First-principles data

Compound & Space group & Theory & Remark & Relative energy E_rel (reference: P6/mmm ordering) [meV/atom] \\
\hline
ordered Ta₀.₅Nb₀.₅B₂ & Immm & N12 & doubtful: it includes the strain energy of another functional's geometry & -1.375 \\